Calculated properties

compound	symmetry	case	theory	remark	result
NbReS₂Se₂	P-6m2	-	rev-vdW-DF2	-	near-Fermi-level density of states (DOS, window half-width ≈ 0.2 eV) 0.744 states/eV per atom
TiWNi₂Si₄	P2/m	under an applied pressure of 2 GPa	r2SCAN meta-GGA	-	near-Fermi-level density of states (DOS, window half-width ≈ 0.2 eV) 0.429 states/eV per atom
BaCaNb₂O₆	Amm2	in the BaCaTi₂O₆ lattice	AM05	doubtful	near-Fermi-level density of states (DOS, window half-width ≈ 0.2 eV) 0.221 states/eV per atom
Al₂TeS	Fmmm	-	DFT-LDA	-	near-Fermi-level density of states (DOS, window half-width ≈ 0.2 eV) 0.107 states/eV per atom
Zn₂SeTe	P-6m2	in the Mn₂SeTe lattice	revPBE	-	near-Fermi-level density of states (DOS, window half-width ≈ 0.2 eV) 0.176 states/eV per atom; average band velocity magnitude at E_F 4.545 10⁵ m/s
ZnSbBiS	P4/nmm	under an applied pressure of 3 GPa	GGA-PBEsol	-	near-Fermi-level density of states (DOS, window half-width ≈ 0.2 eV) 0.186 states/eV per atom
Ag₂Cu₂Al	R3m	(0001)-plane biaxial strain: +1.6%	GGA-PBE	-	near-Fermi-level density of states (DOS, window half-width ≈ 0.2 eV) 0.302 states/eV per atom
CsCl-type lithium auride	-	(111)-plane biaxial strain: +1%	GGA-PBEsol	-	near-Fermi-level density of states (DOS, window half-width ≈ 0.2 eV) 0.243 states/eV per atom; average band velocity magnitude at E_F 11.10 10⁵ m/s; strain energy E_s 1.392 meV atom⁻¹; mean biaxial stress (tension positive) 1.482 GPa
TaMoS₄	P-6m2	-	DFT-LDA	-	near-Fermi-level density of states (DOS, window half-width ≈ 0.2 eV) 0.394 states/eV per atom
TiSnS2Se2	-	sheet	GGA-PBE	-	near-Fermi-level density of states (DOS, window half-width ≈ 0.2 eV) 0.232 states/eV per atom
NaLiNb₂Se₆	R32	-	DFT-LDA	doubtful	near-Fermi-level density of states (DOS, window half-width ≈ 0.2 eV) 0.208 states/eV per atom
In₃AlN₂Sb₂	Pmm2	under uniaxial strain of -1.6% in the [010] direction	PW91	-	near-Fermi-level density of states (DOS, window half-width ≈ 0.2 eV) 0.363 states/eV per atom